Calculated properties

We ran HSE06 on C-on-Si substitution near the SiO2/4H-SiC interface in polar-face model 3 (depth 1.7 Å in a-SiO2 from interface 1 with the Si face (0001) of 4H-SiC, site with 4 O neighbours) (remark: one site in one model; this method missed its lab check) and found that its defect effective U parameter centered on charge state -1 is -2.02 eV.